Compound & Symmetry & Method & Result \\
\hline
AgCuAl & I4mm & DFT (PBEsol) & D$_{calc}$ 7.776 g cm⁻³; average nearest-neighbor distance 2.587 Å; lattice constant a 3.123 Å; cell length c 8.688 Å; average distance from the Al site to its 14 nearest neighbors 2.809 Å \\
Ba$_{2}$SiS$_{4}$ & Ama2 & DFT (PBEsol) & low-frequency dielectric constant 11.5 \\